Task: estimate the ωB97X-D3(BJ) result for the post-reaction complex of the ligand exchange Ga(CH₃)₂F + Al(CH₃)₃ → Ga(CH₃)₃ + Al(CH₃)₂F in the gas phase (in the singlet electronic state).
Answer: entropy at 298 K and 1 bar relative to the separated reactants -185.8 J/(mol K) and total Hirshfeld charge on the first reactant's atoms -0.03 e

Task: estimate the LAK on r²SCAN geometries result for a Zn atom (bonded to 5 O; 2.42 Å from the defect) at an O vacancy holding two H (charge +2; as one H on metal and a hydroxyl; the missing O was bonded to 2 In and 1 Zn; nearest metals Zn at 1.9 Å, In at 2.0 Å, In at 2.0 Å, In at 3.2 Å and Zn at 3.9 Å) in amorphous InZnO_x (In/Zn = 1/2) (remark: such values missed their lab check; a learned potential made the glass).
Answer: quadrupole coupling C_Q of ⁶⁷Zn -15.2 MHz

Q: What does RPBE give for O at the Σ3 (111)[1-10] symmetric tilt grain boundary in bcc Ta (one solute atom per 0.76 nm²) (remark: the same calculation in r2SCAN missed its lab check)?
A: The segregation energy from an interstitial site in bulk Ta (negative if bound) (most stable site) is -0.57 eV.

Task: estimate the ωB97M-V//ωB97X-D3(BJ) result for Ga(C₂H₅)₂F + HF → Ga(C₂H₅)F₂ + C₂H₆ (gas-phase protonolysis).
Answer: reaction enthalpy at 298 K -105.9 kJ/mol, Gibbs energy of reaction at 100 °C and 1 bar -110.2 kJ/mol, Gibbs energy of reaction at 200 °C and 1 bar -111.5 kJ/mol, Gibbs energy of reaction at 300 °C and 1 bar -112.7 kJ/mol and Gibbs energy of reaction at 400 °C and 1 bar -113.8 kJ/mol